First-principles data

Crystal & System & Method & Remark & Segregation energy at the most favorable site relative to the corresponding bulk Al$_3$Sc site, negative if segregating [eV] \\
\hline
Ti on the Sc site at the Σ5 (210)[001] symmetric tilt grain boundary of L1_2 Al$_3$Sc & 0.89 solute atoms/nm² & r2SCAN meta-GGA & not checked against measurements & -0.05 \\